## Ba1 La1 N5 Ti1 Zr1 [#139]
r2SCAN+rVV10 results
remark: doubtful: it includes the strain energy of another functional's geometry
mixing enthalpy with respect to P4/mmm BaLaTi₂N₅ and P4/mmm BaLaZr₂N₅: 2.521 meV/atom